When Nb2O9Sr4 in P63/m is calculated with HSE06, the calculated energy band gap is 5.42 eV.

When HfO6PtSr2 in Fm-3m is calculated with HSE06, the calculated energy band gap is 3.74 eV.

We ran HSE06 on AgCl6CsTi in P312 and found that its calculated energy band gap is 2.52 eV.

When Ga8RhSc2 in P4/mmm is calculated with r²SCAN, the calculated energy band gap is 0.00 eV.

We ran r²SCAN+rVV10 on CeGdH2Cl4 in P-6m2 and found that its calculated energy band gap is 0.86 eV.

We ran HSE06 on F5O7V6 in C2 and found that its calculated energy band gap is 0.79 eV.

When PaO(PO4) in C2/c is calculated with HSE06, the calculated energy band gap is 5.02 eV.

We ran HSE06 on Zn2InF8 in P-1 and found that its calculated energy band gap is 0.72 eV.

We ran r²SCAN on AlSc3Se6 in Cmc21 and found that its calculated energy band gap is 1.58 eV.

We ran HSE06 on RhSbBr6 in C2 and found that its calculated energy band gap is 1.84 eV.

We ran HSE06 on BaCuMg2S4 in Cmcm and found that its calculated energy band gap is 0.00 eV.

We ran r²SCAN+rVV10 on As3K3Na2Sn in Cmce and found that its calculated energy band gap is 1.08 eV.

We ran HSE06 on CrTa2O5N in Pc and found that its calculated energy band gap is 3.40 eV.

When N2PbTh2 in I4/mmm is calculated with r²SCAN, the calculated energy band gap is 0.00 eV.

When CsLuP2S6 in P-1 is calculated with r²SCAN+rVV10, the calculated energy band gap is 2.78 eV.

When Br5CuGeK2 in Cmc21 is calculated with r²SCAN+rVV10, the calculated energy band gap is 1.34 eV.

When NaOH in P21/m is calculated with GW (G0W0 from r²SCAN), the calculated energy band gap is 7.35 eV.

When AsCCuNa2O7 in P21/m is calculated with r²SCAN, the calculated energy band gap is 1.35 eV.

We ran HSE06 on AuBr6Cu2Tl2 in P-1 and found that its calculated energy band gap is 0.84 eV.

We ran HSE06 on Cl3IPt in C2/m and found that its calculated energy band gap is 1.27 eV.

We ran HSE06 on AgF5Ru in C2/c and found that its calculated energy band gap is 2.27 eV.

We ran HSE06 on Ba3Cr2O9Sb in Ama2 and found that its calculated energy band gap is 1.04 eV.

We ran HSE06 on Cd2SnGeAs4 in I-42m and found that its calculated energy band gap is 0.00 eV.

We ran HSE06 on Cl5CuRbTl in C2/c and found that its calculated energy band gap is 0.81 eV.

When Co4GaS8 in F-43m is calculated with HSE06, the calculated energy band gap is 0.00 eV.

We ran HSE06 on La2NiRh2Si3 in Amm2 and found that its calculated energy band gap is 0.00 eV.

We ran HSE06 on Pu2H3Cl in P-3m1 and found that its calculated energy band gap is 1.07 eV.

We ran r²SCAN on CaLaPd2In4 in Amm2 and found that its calculated energy band gap is 0.00 eV.

When AsCHfTi in P-6m2 is calculated with r²SCAN, the calculated energy band gap is 0.00 eV.

When F8PbSrZn2 in I-4 is calculated with HSE06, the calculated energy band gap is 6.55 eV.

We ran HSE06 on C7H12N4O3S in P21 and found that its calculated energy band gap is 4.22 eV.

We ran r²SCAN+rVV10 on In10RhS10 in Pbam and found that its calculated energy band gap is 0.00 eV.